bilayer NbNiTe5 was studied in r2SCAN+rVV10, where its layer-breathing force constant per unit area (Kz) equals 59.3 GPa/nm, its in-plane interlayer spring constant per unit area (k∥) equals 11.1 GPa/nm and its van der Waals gap (nucleus to nucleus) equals 2.253 Å.

Within r2SCAN+rVV10, Pb(001) on C(110) (diamond structure) (remark: this method failed its lab check) is found to have a separation work of 1.70 J/m^2, an interfacial work of adhesion (bounded above by 2γ of the metal) of 0.93 J/m^2 and a contact angle θ of 0 °. When Pb on C (graphite) is measured, the work of adhesion is 0.075 J/m² (liquid metal, contact angle).